Simulation summary

Q: What does rev-vdW-DF2//r2SCAN+rVV10 give for the reaction Si-H* + SiMe3(NC4H8) → Si-SiMe3* + pyrrolidine (ligand exchange on a hydrogen-ended surface) on Si(100)-(2×1):H, one H per surface dimer atom (1.18 nm² cell) (remark: not checked against measurements)?
A: The adsorption energy before reaction, E(adsorbed) − E(separated) is -0.52 eV, the energy of reaction between isolated reactants and isolated products is 0.11 eV, the energy of reaction from isolated reactants to adsorbed products, before any product desorbs is -0.25 eV and the product desorption energy is 0.36 eV.

Task: estimate the r2SCAN+rVV10 result for the reaction O-H* + Si2H6 → O-SiH3* + SiH4 (first ligand exchange) on amorphous SiO2 with 4.1 OH per nm² (1.45 nm² cell) (remark: not checked against measurements; one patch of a glass that a learned potential made).
Answer: adsorption energy before reaction, E(adsorbed) − E(separated) -0.51 eV, energy of reaction between isolated reactants and isolated products -1.08 eV, energy of reaction from isolated reactants to adsorbed products, before any product desorbs -1.38 eV and product desorption energy 0.30 eV